We ran hybrid DFT (HSE06) on TiGe2(010)/Ge(001) contact with C dopant atoms on interfacial Ge sites (1.24 x 10^14 cm^-2) (remark: another sort of site lies lower; an idealized interface; the same calculation in r2SCAN failed its lab check) and found that its Schottky barrier height for electrons is 0.53 eV and its Schottky barrier height for holes is 0.22 eV.